Computed values

trigonal MoSi2C3 in P3m1 / DFT-PBE / a-axis length 3.106 Å / cell length c 16.23 Å
monoclinic Sb4SSeTe4 in Pm / PBE+D3(BJ) / a-axis length 7.218 Å / unit-cell edge length b 4.167 Å / cell length c 9.971 Å / ρ_calc 6.320 g/cm³ / average nearest-neighbor distance ⟨dNN⟩ 2.898 Å / lattice parameter β (conventional cell) 103.8 °